PBEsol+DMFT gives a (100)-oriented monoclinic WTiSiGe₃ surface [C2, no. 5] (slab thickness = 4.2 Å) a largest lasting moment of a d shell in the paramagnet of 0.114 μB, a largest instantaneous moment of a d shell of 1.604 μB and a mass enhancement of the quasiparticles of 1.046.

PBEsol+DMFT predicts that a thin film exposing the (010) face of Ti₄Fe₂As₃ (~11 Å slab cut parallel to the {10-10} planes of the hexagonal parent structure) has a largest lasting moment of a d shell in the paramagnet of 1.961 μB and a largest instantaneous moment of a d shell of 2.394 μB.

PBEsol+DMFT gives a neutral tin-site vacancy (v_Sn) in trigonal VSnS₃Te [P3m1, no. 156] (supercell size: 24 atoms) a largest lasting moment of a d shell in the paramagnet of 1.252 μB and a largest instantaneous moment of a d shell of 2.145 μB.

PBEsol+DMFT gives a neutral iron-site vacancy (V_Fe) in tetragonal CdFe₂O₄ [I4₁/amd, no. 141] (supercell size: 28 atoms) a largest lasting moment of a d shell in the paramagnet of 4.721 μB and a largest instantaneous moment of a d shell of 4.747 μB.